Computed values

Formula, Case, Functional, Remark, Result
monoclinic ZrO2, "substitutional Au impurity at the Zr site (AuZr), charge state -1", r²SCAN, "such values missed their lab check, which had only other elements", "initial-state shift in Zr 3d core-electron binding energy (ΔCEBE) from its perfect-crystal value, for a single atom 3.0 Å from the defect center 0.00 eV; initial-state shift in Zr 3d core-electron binding energy (ΔCEBE) from its perfect-crystal value, for a single atom 3.2 Å from the defect center -0.06 eV; initial-state Zr 3d core-level binding energy shift relative to pristine bulk for an atom 3.6 Å from the defect center (3rd highest value among 3 inequivalent site types at that distance) -0.35 eV; initial-state Zr 3d core-level shift (ΔBE) from pristine bulk for one atom in the shell 3.6 Å from the defect center, ranked 2nd of the shell's 3 site classes by decreasing value -0.28 eV; zirconium 3d initial-state core-level shift (CLS) in binding energy with respect to the pristine crystal, for the one atom with the highest value among 3 inequivalent types 3.6 Å from the center of the defect -0.15 eV; initial-state shift in Zr 3d core-electron binding energy (ΔCEBE) from its perfect-crystal value, for a single atom 3.7 Å from the defect center -0.23 eV"
zircon-type ZrSiO4, "P–H complex (P(Si)–H(i)), charge state -2", r²SCAN, "such values missed their lab check, which had only other elements", "initial-state shift in Zr 3d core-electron binding energy (ΔCEBE) from its perfect-crystal value, for a single atom 2.9 Å from the defect center -0.96 eV; initial-state shift in Zr 3d core-electron binding energy (ΔCEBE) from its perfect-crystal value, for a single atom 3.3 Å from the defect center -1.02 eV; initial-state shift in Zr 3d core-electron binding energy (ΔCEBE) from its perfect-crystal value, for a single atom 4.1 Å from the defect center -1.21 eV"